DFT results

We ran r²SCAN on BaTaO3 in Pm-3m and found that its shear modulus is 100 GPa and its modulus of elasticity in tension is 256 GPa.
We ran HSE on cubic ZrV2O7 in Pa-3, cubic and found that its calculated min. direct gap is 4.18 eV, its density is 2.88 g/cm3 and its decomposition energy ΔE_d (compound minus competing phases) is -75 meV/atom. Experiment gives it an optical gap of 2.05 eV (ceramic, 298 K, UV-vis absorption) and a density of 3.0223 g/cm³ (cubic, ceramic, 300 K, XRD Rietveld refinement).
We ran r²SCAN on hexagonal intermetallic La7Ni3 in P63mc, hexagonal and found that its density is 6.68 g/cm3, its decomposition energy ΔE_d (compound minus competing phases) is -7 meV/atom, its energy of cohesion is 4.34 eV atom⁻¹ and its total density of states (TDOS) at E_F is 0.95 per eV per atom.
When the (001) surface of Pd3B in Pnma is calculated with r²SCAN, the adsorption energy of intact H2O (r²SCAN) is -0.50 eV.
When the (122) surface plane of triclinic Nd4PdO7 (neodymium palladium oxide) in P-1, triclinic is calculated with r²SCAN (remark: perhaps lowered by a distortion), the surface energy per unit area is 1.1 J m-2.
When triclinic RuMo7Se16 (ruthenium molybdenum selenide) in P1, triclinic (no spin) is calculated with r2SCAN+rVV10, the formation energy per atom is -0.7 eV atom⁻¹.
We ran r²SCAN on monoclinic Cu2TiTe3 (copper titanium telluride) in C2/m, monoclinic and found that its formation energy per atom is -0.5 eV atom⁻¹.
When tetragonal Sr16ScCr7Sb8O48 in I4/m, tetragonal is calculated with r2SCAN+U, the net magnetization is 0.0 Bohr magnetons per atom.
When trigonal RbAlMo2O8 (rubidium aluminum molybdenum oxide) in P-3m1, trigonal is calculated with r2SCAN+rVV10, without spin-orbit coupling, over all directions, the m_e* is 5.82 m₀.
When ε-Hf3N2 is calculated with r²SCAN, the elongation of the Wulff polyhedron is 1.12, the degree of flatness of the equilibrium particle shape is 1, the area fraction of the dominant facet family in the Wulff shape is 91 %, the area-weighted mean surface energy from the Wulff construction is 1.87 J m-2, the energy of formation for a particle 5 nanometres in size is -1.376 eV atom⁻¹ and the sphericity Ψ of the equilibrium particle shape is 0.84.
When orthorhombic C2O2N2Br2 in P212121, orthorhombic is calculated with HSE, the calculated min. direct gap is 4.14 eV.
When Ba2HfTiO6 in P4mm is calculated with r²SCAN, the ε_∞ (r2SCAN) is 4.77.
We ran r²SCAN on the (100) surface of In2W3O12 in Pbcn and found that its valence band maximum below the vacuum level is 8.3 eV.
When Bi5O4F7 in Aea2 is calculated with r²SCAN, the degree of flatness of the equilibrium particle shape is 1.2.
We ran HSE on pirquitasite (Ag2ZnSnS4) in I-4, tetragonal and found that its calculated min. direct gap is 1.64 eV and its calculated band-gap energy (incl. SOC) is 1.63 eV.
When hexagonal LaSiO3F in P-62c, hexagonal is calculated with r²SCAN, the ε_∞ (r2SCAN) is 3.11.
When a neutral oxygen-site vacancy (V_O) in orthorhombic Ti3Sn2O10 (titanium tin oxide) in Cmm2, orthorhombic (O-rich) is calculated with r²SCAN, the formation enthalpy is 4.2 eV.
When an arsenic atom occupying a sulfur lattice site (As_S) in cubic In4GeS4 in Pa-3, cubic is calculated with the study of a defect (r2SCAN, against HSE06's band edges), the mid-gap defect formation energy in the most favourable chemical-potential limit is 1.15 eV.
We ran r2SCAN+rVV10 on rhombohedral CdIn4Bi4S (cadmium indium bismuth sulfide) in R3m, rhombohedral and found that its density is 6.77 g/cm3, its decomposition energy ΔE_d (compound minus competing phases) is 54 meV/atom, its energy of cohesion is 2.65 eV atom⁻¹ and its total density of states (TDOS) at E_F is 0.03 per eV per atom.
When hexagonal HfNb3Al2C2 (hafnium niobium aluminum carbide) in P63/mmc, hexagonal is calculated with r²SCAN, the mean atomic volume is 15 Å³ per atom.
We ran r²SCAN on the (113) surface of Pd5AgP in P4/mmm and found that its vacuum work function is 4.8 eV.
When orthorhombic BiMg2O2(AsO4) in Cmcm, orthorhombic is calculated with a fit to the RPA's screening (on r2SCAN's bands), the range-separation parameter is 1.35 Å⁻¹.
When tetragonal Ag4SiO4 in P42/n, tetragonal is calculated with r²SCAN, the density is 6.64 g/cm3, the decomposition energy ΔE_d (compound minus competing phases) is -9 meV/atom and the energy of cohesion is 4.16 eV atom⁻¹.
When monoclinic Ti2Ta2C3 (titanium tantalum carbide) in C2/m, monoclinic (face: (3 1 -1), rich: C) is calculated with r²SCAN, the (31−1) surface energy γ for the lowest-energy termination at the carbon-rich limit is 2.16 J m-2 and the WF of the (31−1) termination with the lowest surface energy at the C-rich chemical potential limit is 3.89 eV.
We ran r²SCAN on the (101) surface plane of orthorhombic FeCo2B (iron cobalt boride) in Pnma, orthorhombic and found that its vacuum work function is 4.3 eV.
When orthorhombic intermetallic Ta4NbRe3 in Pmmm, orthorhombic is calculated with r²SCAN, the mean atomic volume is 17 Å³ per atom.
When Th3TlC in Pm-3m is calculated with r2SCAN+rVV10, the net magnetization is 0.0 Bohr magnetons per atom.
When Zr2TaCo2 in I4/mmm is calculated with revTPSS, the mean atomic volume is 16 Å³ per atom.
When hexagonal BiAlO2 (bismuth aluminum oxide) in P63/mmc, hexagonal is calculated with r²SCAN, the mean atomic volume is 14 Å³ per atom.
When monoclinic intermetallic Sr2PdAl3 in Cm, monoclinic is calculated with r²SCAN, the density is 3.99 g/cm3, the decomposition energy ΔE_d (compound minus competing phases) is 48 meV/atom, the energy of cohesion is 3.56 eV atom⁻¹ and the total density of states (TDOS) at E_F is 0.29 per eV per atom.
When rhombohedral ZnGaAsS in R3m, rhombohedral is calculated with HSE, the valence-band N_v*K* at the HSE06 level is 1.5, the hole mass m_h along the lowest-mass direction with the HSE06 hybrid functional is 0.21 m₀, the m_h* in the heaviest direction (HSE06) is 2.42 m₀, the smallest HSE06 direct gap between the top two valence bands near the band edge is 0.20 eV, the assured p-type complexity factor at the HSE06 level is 1.5 and the assured m*_DOS,h (HSE06) is 0.39 m₀.
When Cs2Hg6S7 in P42nm is calculated with HSE, the calculated energy band gap is 1.5 eV. Experiment gives it a band gap of 1.63 eV (tetragonal).